DFT results

Task: estimate the PBE0@PBE result for PbSnO2 (space group P4mm).
Answer: calculated band gap 1.86 eV

Task: estimate the WC result for cubic LiGd3Ag4 (space group Im-3m, No. 229).
Answer: calculated band gap 0.00 eV